Calculated properties

1T-SnSe2 [P-3m1, no. 164], 2D sheet, 4 monolayers by PBE+D3(BJ) => avg. NN distance rNN 2.731 Å, geometric thickness (center to center of the outermost atoms) 21.27 Å, average spacing between adjacent layers 6.027 Å